Simulation summary

At the r2SCAN meta-GGA level, Mo₄URb₆O₁₈ in C2/c, no. 15 shows an atomic volume of 19.1 A^3/atom.
According to r2SCAN+rVV10, C₁₄H₁₂N₂O in P-1, no. 2 has an electron DOS effective mass of 5.5 m_e, an electron effective density of states (Nc) at 300 K of 3.2e+20 per cm³, a ΔE to next CB of 0.08 eV, a hole effective mass mp* of 10 m_e, a valence band DOS mass of 8.6 m_e and a hole effective density of states (Nv) at 300 K of 6.3e+20 per cm³.